| crystal | space group | functional | remark | net magnetic moment μ [Bohr magnetons per atom] |
|---|---|---|---|---|
| Tl2PdAs4Se6S2 | P-1 | r2SCAN+rVV10 | - | 0.0 |
| Rb2AuH | Fm-3m | r2SCAN | - | 0.0 |
| Ba2CrOsO6 | Fm-3m | r2SCAN | - | 0.0 |
| RbTaN2 | Pna21 | r2SCAN | - | 0.0 |
| Ca2PbO4 | P-62m | r2SCAN | - | 0.0 |
| K2U3O9 | P-3m1 | r2SCAN | the magnetic order is undecided | 0.0 |
| WCoPt | Imm2 | PBEsol | - | 0.0 |
| DyGaTe | P-3m1 | r2SCAN+rVV10 | 4f moments left out | 0.0 |
| ordered Mg0.25Zn0.75Se | I-42m | r2SCAN | - | 0.0 |
| stannic oxide | Pnma | HSE06 | - | 0.0 |
| ScZrNb4Cu3 | P4/nmm | r2SCAN | - | 0.0 |
| Rb4Ga4Ge19 | P-43n | r2SCAN | - | 0.0 |
| chalcopyrite magnesium silicon arsenide | - | r2SCAN+rVV10 | - | 0.0 |
| NbMoO4 | I41md | r2SCANh | - | 0.0 |
| AgB3O5 | Pna21 | HSE06 | - | 0.0 |
| InGeSe3 | P-31m | rev-vdW-DF2 | - | 0.0 |